Calculations on the (100) facet of Ag4AuIn [Cmmm, #65] (8.2 Å thick) with r2SCAN yield a work function of 4.36 eV.

Calculations on the (001) facet of Al2Co2Ni3 [C2/m, #12] (11.2 Å thick) with WC yield a work function of 3.77 eV.

With r2SCAN, we obtain for the (001) facet of CaCo4Sn6 [I-42m, #121] (9.3 Å thick) a work function of 4.67 eV.

With PBEsol, we obtain for the (010) surface of Hf2TiMoN2 [Amm2] (14.9 Å film) a work function of 3.76 eV.

With HSE06, we obtain for the (11-20) facet of Al4CoRhRu2 [R3m, #160] (10.4 Å thick) a work function of 4.72 eV.

With PBEsol, we obtain for a thin (110)-oriented layer of DyS (dysprosium monosulfide) (roughly 8 Å in thickness, outermost Dy sites occupied by Y) a work function of 2.91 eV.

With PBEsol, we obtain for the (100) facet of Au2Cu8Si [C2/m, #12] (19.0 Å thick) a work function of 4.75 eV.

With HSEsol, we obtain for a (110) film of BaCa2Mg (about 12 Å thick (on the ordered crystal's own axes), with Li for the outermost Ca) a work function of 2.64 eV.

Calculations on the (010) surface of Mg3Pd3Ga2 [Cmcm] (9.9 Å film) with r2SCAN yield a work function of 4.09 eV.

Calculations on a thin (110)-oriented layer of AgRhTi4 (~8 Å thick) with PBEsol (remark: doubtful: the cells may be in different spin or electronic states, so their differences needn't come from the stated change) yield a work function of 4.10 eV.

With AM05, we obtain for the (110) surface of TaPd [P4/mmm] (5.9 Å film) a work function of 4.00 eV.

With LDA, we obtain for the (110) facet of AuBa2GeIr [P4/nmm, #129] (4.3 Å thick) (remark: doubtful) a work function of 2.50 eV.